Calculated properties

crystal & symmetry & theory & result \\
\hline
ScOF (scandium oxyfluoride) & No. 62 & r²SCAN & avg. Bader vol. (Sc) 8.3 Å3; avg. Bader vol. (O) 12.9 Å3; avg. Bader vol. (F) 12.1 Å3 \\
IrPd3Pt4 & I4/mmm & r²SCAN & avg. Bader vol. (Ir) 15.1 Å3; avg. Bader vol. (Pd) 13.7 Å3; avg. Bader vol. (Pt) 15.8 Å3 \\
SnMg2GeP4 & No. 82 & r²SCAN & avg. Bader vol. (Mg) 6.9 Å3; avg. Bader vol. (Sn) 22.3 Å3; avg. Bader vol. (Ge) 16.8 Å3; avg. Bader vol. (P) 33.8 Å3 \\
Cs2C2 (cesium acetylide) & No. 189 & r²SCAN & avg. Bader vol. (Cs) 40.1 Å3; avg. Bader vol. (C) 23.6 Å3 \\
GaCu4Te5 & No. 160 & r2SCAN+rVV10 & avg. Bader vol. (Cu) 16.3 Å3; avg. Bader vol. (Ga) 18.7 Å3; avg. Bader vol. (Te) 34.1 Å3 \\
Au3La2As3 & No. 193 & r2SCAN+rVV10 & avg. Bader vol. (La) 21.4 Å3; avg. Bader vol. (Au) 27.2 Å3; avg. Bader vol. (As) 26.2 Å3 \\
ScBi2 & I4/mmm & r2SCAN+rVV10 & avg. Bader vol. (Sc) 13.2 Å3; avg. Bader vol. (Bi) 35.0 Å3 \\
Rh4Cu3LaO12 & No. 204 & r2SCAN+U & avg. Bader vol. (La) 15.8 Å3; avg. Bader vol. (Cu) 9.7 Å3; avg. Bader vol. (Rh) 10.8 Å3; avg. Bader vol. (O) 10.1 Å3 \\
C12H28Cs2MgN12O22 & No. 2 & r2SCAN+rVV10 & avg. Bader vol. (Cs) 34.8 Å3; avg. Bader vol. (Mg) 4.6 Å3; avg. Bader vol. (C) 4.1 Å3; avg. Bader vol. (O) 17.7 Å3; avg. Bader vol. (N) 13.8 Å3; avg. Bader vol. (H) 1.9 Å3 \\
AlZnZr2 & No. 65 & r²SCAN & avg. Bader vol. (Zr) 17.3 Å3; avg. Bader vol. (Zn) 19.8 Å3; avg. Bader vol. (Al) 20.8 Å3 \\
C12H14MgN4O10 & No. 2 & r2SCAN+rVV10 & avg. Bader vol. (Mg) 4.5 Å3; avg. Bader vol. (C) 7.2 Å3; avg. Bader vol. (O) 16.2 Å3; avg. Bader vol. (N) 12.7 Å3; avg. Bader vol. (H) 3.9 Å3 \\
Mg2HfZr9 & P4/mmm & r²SCAN & avg. Bader vol. (Mg) 6.9 Å3; avg. Bader vol. (Hf) 25.1 Å3; avg. Bader vol. (Zr) 26.0 Å3 \\
Nb4PtCo2Se12 & No. 12 & r2SCAN+rVV10 & avg. Bader vol. (Co) 11.2 Å3; avg. Bader vol. (Pt) 20.5 Å3; avg. Bader vol. (Nb) 13.0 Å3; avg. Bader vol. (Se) 25.9 Å3 \\
AgBi2TaO6 & P21/c & r²SCAN & avg. Bader vol. (Ag) 19.8 Å3; avg. Bader vol. (Bi) 18.4 Å3; avg. Bader vol. (Ta) 9.1 Å3; avg. Bader vol. (O) 13.6 Å3 \\
V2Sc4Ge3C3 & No. 15 & r²SCAN & avg. Bader vol. (Sc) 10.2 Å3; avg. Bader vol. (V) 9.7 Å3; avg. Bader vol. (Ge) 23.5 Å3; avg. Bader vol. (C) 14.6 Å3 \\
Sr2PdAuN & P4/mmm & r²SCAN & avg. Bader vol. (Sr) 18.5 Å3; avg. Bader vol. (Pd) 24.3 Å3; avg. Bader vol. (Au) 35.7 Å3; avg. Bader vol. (N) 13.8 Å3 \\
TiInMgCl6 & No. 9 & r2SCAN+U+rVV10 & avg. Bader vol. (Mg) 5.5 Å3; avg. Bader vol. (In) 31.0 Å3; avg. Bader vol. (Ti) 9.6 Å3; avg. Bader vol. (Cl) 31.8 Å3 \\
Zn2Au2Ag & No. 12 & r²SCAN & avg. Bader vol. (Ag) 16.3 Å3; avg. Bader vol. (Au) 19.9 Å3; avg. Bader vol. (Zn) 12.0 Å3 \\
MgPt2Ag & I4/mmm & r²SCAN & avg. Bader vol. (Mg) 5.3 Å3; avg. Bader vol. (Pt) 21.0 Å3; avg. Bader vol. (Ag) 16.2 Å3 \\
IrRh3Ni4 & No. 12 & r²SCAN & avg. Bader vol. (Ni) 10.3 Å3; avg. Bader vol. (Rh) 14.3 Å3; avg. Bader vol. (Ir) 16.1 Å3 \\
Mo5GeB2 & No. 140 & r²SCAN & avg. Bader vol. (Mo) 13.9 Å3; avg. Bader vol. (Ge) 15.2 Å3; avg. Bader vol. (B) 9.1 Å3 \\
Al12Zn3Mg & No. 123 & r²SCAN & avg. Bader vol. (Mg) 5.7 Å3; avg. Bader vol. (Zn) 17.3 Å3; avg. Bader vol. (Al) 16.6 Å3 \\
MnPd5Sn & P4/mmm & r²SCAN & avg. Bader vol. (Mn) 11.0 Å3; avg. Bader vol. (Pd) 17.6 Å3; avg. Bader vol. (Sn) 17.3 Å3 \\
RuTa5 & No. 12 & r²SCAN & avg. Bader vol. (Ta) 16.7 Å3; avg. Bader vol. (Ru) 19.5 Å3 \\
Li3PaHf2Se6 & C2/m & r²SCAN & avg. Bader vol. (Li) 3.9 Å3; avg. Bader vol. (Pa) 21.1 Å3; avg. Bader vol. (Hf) 14.8 Å3; avg. Bader vol. (Se) 31.9 Å3 \\
Zn2IrSr2 & No. 12 & r²SCAN & avg. Bader vol. (Sr) 21.6 Å3; avg. Bader vol. (Ir) 31.8 Å3; avg. Bader vol. (Zn) 26.2 Å3 \\
PtScP & No. 187 & r²SCAN & avg. Bader vol. (Sc) 10.6 Å3; avg. Bader vol. (Pt) 22.4 Å3; avg. Bader vol. (P) 17.9 Å3 \\
Au2Ca5Sb5 & No. 12 & r2SCAN+rVV10 & avg. Bader vol. (Ca) 15.0 Å3; avg. Bader vol. (Au) 28.3 Å3; avg. Bader vol. (Sb) 39.5 Å3 \\
CaSrLi2Cl6 & No. 146 & r2SCAN+rVV10 & avg. Bader vol. (Li) 3.7 Å3; avg. Bader vol. (Sr) 19.1 Å3; avg. Bader vol. (Ca) 13.5 Å3; avg. Bader vol. (Cl) 32.5 Å3 \\
C15H12FN3O & No. 4 & r2SCAN+rVV10 & avg. Bader vol. (C) 9.9 Å3; avg. Bader vol. (H) 6.0 Å3; avg. Bader vol. (O) 19.8 Å3; avg. Bader vol. (N) 13.0 Å3; avg. Bader vol. (F) 15.3 Å3 \\
CuPtSi & No. 62 & r²SCAN & avg. Bader vol. (Pt) 20.7 Å3; avg. Bader vol. (Cu) 12.1 Å3; avg. Bader vol. (Si) 10.3 Å3 \\
ZnSc3N & No. 63 & r²SCAN & avg. Bader vol. (Sc) 12.9 Å3; avg. Bader vol. (Zn) 30.8 Å3; avg. Bader vol. (N) 15.1 Å3 \\